With r2SCAN+rVV10, we obtain for 1,2,4-triazole adsorbed on amorphous HfO2 with 6.7 OH per nm² (adsorbed as the whole molecule, 0.84 per square nanometre) (remark: one small patch, and a learned potential made the glass) a shortest bond from adsorbate N to surface Hf of 2.46 Å, a largest change in N-H bond length on adsorption of 0.012 Å, a largest change in C-N bond length on adsorption of -0.010 Å and a largest change in N-N bond length on adsorption of -0.003 Å.